First-principles data

crystal; system; method; remark; result
MoCp adsorbed on Mo(321); -; RPBE//rev-vdW-DF2; the same calculation in rev-vdW-DF2 missed its lab check; formation energy (against Mo(s), CH4(g) and H2(g)) 5.81 eV
CCH(O)CHCHCHCH ring adsorbed on Ir(211); -; rev-vdW-DF2; -; "shortest bond from adsorbate O to surface Ir 1.98 Å; shortest bond from adsorbate C to surface Ir 2.06 Å; O-C bond length within the adsorbate 1.41 Å; longest C-C bond length within the adsorbate 1.56 Å"
clean Cu(111) surface; "reaction Ru(tmm)(CO)3 → Ru(tmm)(CO)2* + CO* (Ru(tmm)(CO)3 = tricarbonyl(trimethylenemethane)ruthenium) at a full inhibitor layer of benzotriazole (bound by benzotriazole → C6H4N3* + ½ H2; 4.7 per nm²), less one molecule per cell,, cell footprint 1.48 nm²"; r²SCAN+rVV10; the inhibitors move aside, over an unknown barrier; "reacting Ru-C distance at the transition state 2.64 Å; reacting Ru-Cu distance at the transition state 2.83 Å; reacting C-Cu distance at the transition state 1.87 Å"
β-Ga₂O₃; N replacing O (N(O)), charge 0, spin 1/2, on the O site with 3 Ga at a mean 1.87 Å, about Cs symmetry, nucleus: Ga with 6 O at 1.94 to 2.09 Å, 3.47 Å from the atom with the most spin; r²SCAN on HSE06 geometries; "the isotropic part lacks core polarization; in a test radical the isotropic part was over 25% off the all-electron value"; "isotropic ⁶⁹Ga hyperfine coupling a -5.83 MHz; axial ⁶⁹Ga hyperfine coupling b (A∥ = a + 2b) 0.37 MHz"
amorphous InGaZnO_x (In/Ga/Zn molar ratio 2/1/2); "O atom (of a hydroxyl; neighbours Zn at 1.91 Å (which has 4 O), Zn at 2.03 Å (4 O), In at 2.28 Å (6 O); H at 1.017 Å; 1.02 Å from the defect) at interstitial H (charge -1; as a hydroxyl; nearest metals Zn at 2.4 Å, In at 2.5 Å, Zn at 2.7 Å, Zn at 2.7 Å and In at 2.9 Å)"; LAK on r²SCAN geometries; "such values missed their lab check; a learned potential made the glass; metals trap two of the electrons, and in HSE06 such forms are almost never as stable as charge +1; includes a lasting rearrangement of the glass"; "quadrupole coupling C_Q of ¹⁷O -4.69 MHz; field-gradient asymmetry η 0.77"
La₂O₃ (0001) (hexagonal, hydroxylated, 10.0 OH/nm²); reaction O-H* + Ta(NtBu)(NEt2)3 → O-Ta(NtBu)(NEt2)2* + HNEt2 (first ligand exchange), cell cross-section 1.20 nm² parallel to the surface; HSE06-D3(BJ)//r²SCAN+rVV10; "not checked against measurements; includes a rearrangement after desorption"; desorption energy of the gaseous product -0.71 eV
coincidence interface of C54 TiSi2(001) with Ta-terminated WC-type TaN(0001); surface meshes matched 7:19, azimuthal rotation 4.2°, epitaxial strains in TaN of -1.2% and -1.8%, Miller indices for a < b < c; DFT-r2SCAN; "not checked against measurements; an idealized interface"; work of cleaving inside the TiSi2, leaving its interfacial layer attached 2.88 J/m²
Ta-doped 2H-WSe₂ (P63/mmc) with 2% of W sites substituted (3.2×10²⁰ cm⁻³); layered bulk, ordered array of neutral dopants, undoped r2SCAN+rVV10 cell; r²SCAN on r²SCAN+rVV10 geometries; the same calculation in HSE06 missed its lab check; change from spin-orbit coupling in the optical effective mass (undoped host with as many holes in rigid bands) -13 %
Si₃Ge in the P-4m2 structure with 6.25% substitution of Ge by N (7.5×10²⁰ cm⁻³); ordered alloy, periodic array of neutral dopants, at the undoped r2SCAN lattice, site symmetry m, no spin-orbit coupling; HSE06 on r²SCAN geometries; "not checked against measurements; another form is close in energy, and other methods may prefer it"; "shift of the valence band edge on doping (aligned at the host's cores) -0.053 eV; spectral weight kept by the valence band edge 87 %; share of the valence band edge on N 1.9 %; spin splitting of the valence band edge (minority minus majority) -0.023 eV; shift of the conduction band edge on doping (aligned at the host's cores) -0.013 eV; spectral weight kept by the conduction band edge 69 %"
aqueous oxidation of the Ge-Ge bond of GeH3-GeH3 (a cluster model of germanium) by H2O2; 3 extra explicit waters, c(etchant) = 1 mol/L, oxidation in one step; ωB97M-V/C-PCM//B3LYP-D4; "this method missed its lab check; B3LYP-D4 and ωB97M-V disagree, so the saddle may be misplaced; probably too high, as this functional overestimates saddles with a long O-O bond; ωB97M-V's barriers for Ge and SiGe are far above those from measured etch rates"; "Gibbs energy barrier at 25 °C (largest rise from the reactants or any minimum reached first) 182.9 kJ/mol; log10 of the Eyring rate per bond in s⁻¹ (25 °C, 1 mol/L of etchant) -19.2"
gas-phase reaction Si(OiPr)4 + NH3 → Si(NH2)(OiPr)3 + iPrOH; -; r²SCAN-D4//PBE0-D3(BJ); "not checked against measurements; the barrier from the reactants' complex may be much higher"; activation enthalpy at 298 K (one step, from separated reactants) 112.7 kJ/mol
amorphous In-Ga-Zn oxide (In:Ga:Zn = 5:1:3); "O atom (bonded to 2 In and 1 Ga; to 2 In, 1 Ga and 1 Zn without the defect; 2.51 Å from the defect) at an O vacancy (charge +2; the missing O was bonded to 1 Ga and 2 Zn; nearest metals Zn at 2.4 Å, Ga at 2.5 Å, Zn at 2.7 Å, Zn at 3.0 Å and Zn at 3.4 Å)"; HSE06 on r²SCAN geometries; "such values missed their lab check; a learned potential made the glass; includes a lasting rearrangement of the glass; the sign means little, as η is near 1"; quadrupole coupling C_Q of ¹⁷O 4.65 MHz